* MgO in Fm-3m, Al-on-Mg substitution neighboring a B-on-Mg substitution (AlMg–BMg), in the q = +2 charge state: r2SCAN (remark: such values missed their lab check, which had only other elements) initial-state Mg 2p binding-energy shift from the perfect crystal (one atom 3.1 Å from the defect's centre) 0.96 eV, initial-state Mg 2p binding-energy shift from the perfect crystal (mean over 2 atoms 3.6 Å from the defect's centre) 1.00 eV, initial-state Mg 2p binding-energy shift from the perfect crystal (one atom 4.2 Å from the defect's centre) 1.02 eV